Calculated properties

| Crystal | Symmetry | System | Functional | Remark | Result | experimental value |
|---|---|---|---|---|---|---|
| Ca2Hf2Ni11Pd | I4/mmm | - | DFT-r2SCAN | - | atomic volume 13 Å3/atom | - |
| Mn1 Nb1 O6 Sr2 | Fm$\bar{3}$m | started as I4/mmm | DFT-r2SCAN | doubtful: the cell's symmetry or starting geometry may have kept it from a lower structure | ΔE$_{f}$ -3.0 eV atom⁻¹ | - |
| Ti2ZrSeTe5 | P3m1 | - | rev-vdW-DF2 | - | calculated band gap 0.0 eV | - |
| rocksalt potassium bromide | Fm$\bar{3}$m | +3% uniaxial strain along [111], other dimensions held | DFT-HSE06 | - | calculated lowest direct band-gap energy E$_{dir}$ 5.436 eV | unstrained KBr (rock-salt, Fm-3m): band gap 7.5 eV (approximate) |
| Fr2NaLiSe2 | P-4m2 | -3% uniaxial strain along [100] | DFT-HSE06 | - | calculated lowest direct band-gap energy E$_{dir}$ 2.704 eV; median optical transition energy E$_{med}$ 6.485 eV; strain energy 2.574 meV/atom; uniaxial tensile stress (negative in compression) -0.826 GPa | - |
| Ag2 Mn1 S6 Sb2 | C2/m | - | r2SCAN+rVV10 | - | net spin moment 0.4 μB per atom | - |
| Pt4CoCuAl6 | I4/mmm | -1% biaxial strain in the (001) plane | DFT-r2SCAN | - | atomic volume 14 Å3/atom | - |
| Cu1 Ni2 Rh3 | P3m1 | - | DFT-PBEsol | - | net spin moment 0.3 μB per atom | - |
| ZrCu4Cd | F-43m | - | HSE12 | - | mean density of states in a window of roughly ±0.2 eV centred on E$_{F}$ 0.111 states/eV per atom; G$_{H}$ 63.88 GPa; Young's modulus E in the Hill approximation 163.7 GPa; C$_{11}$ 196.5 GPa; C$_{12}$ 88.68 GPa; C$_{44}$ 71.56 GPa | - |
| lithium hexafluorotitanate | P4$_{2}$/mnm | +0.8% biaxial strain in the (100) plane | DFT-r2SCAN | - | harmonic mean of the directional hole effective masses 3.562 m0; strain energy 0.179 meV/atom; average in-plane stress (tensile positive) 0.823 GPa | - |
| C3 N3 Ta2 W4 | P3m1 | - | DFT-PBEsol | - | atomic volume 10 Å3/atom | - |
| Ba1 Ce1 Co2 O6 | P4/mmm | at 2 GPa | DFT-PBEsol | doubtful | maximum local spin moment 0.967 μB | - |